DFT results

crystal & symmetry & case & functional & remark & result \\
\hline
splitting of surface-bound ScBr3 into surface-bound ScBr2 and Br on the Al/Sc-terminated (111) face of Al3Sc already carrying 16.4 adsorbed aluminum atoms per square nanometer & - & 1.16 nm² cell & rev-vdW-DF2 & this method missed its lab check on clean surfaces' barriers; the surface itself rearranges; the barrier may be too high, as the path starts above the reactants' lowest state & barrier height from the adsorbed reactant to the transition state 1.05 eV \\
NiSi2 & Fm-3m, No. 225 & vacancy-mediated migration of Cr, on Ni's site, paired with a vacancy of Ni & RPBE on r²SCAN geometries & not checked against measurements & solute–vacancy binding energy (positive = attractive) 0.07 eV \\
wurtzite AlN & P6_3mc, No. 186 & Co on the Al site, charge 0, spin 2, about Cs symmetry, nucleus: Al with 4 N at 1.89 to 1.90 Å, 3.11 Å from the atom with the most spin, mean of 2 alike & r²SCAN on HSE06 geometries & the isotropic part lacks core polarization & a_iso(²⁷Al) 4.00 MHz; ²⁷Al dipolar hyperfine coupling b (A∥ = a_iso + 2b) 0.81 MHz \\
reaction Mo((CH3)3CN)2(N(CH3)2)2* → Mo((CH3)3CN)2(N(CH3)2)* + N(CH3)2* on Mo(321) precovered with 3.0 N(CH3)2 per nm² & - & 1.67 nm² cell & r²SCAN+rVV10//rev-vdW-DF2 & the same calculation in rev-vdW-DF2 missed its lab check on clean surfaces' barriers; any barrier to entering the layer is left out & energy of the activated complex relative to the reactant in the gas phase -0.12 eV \\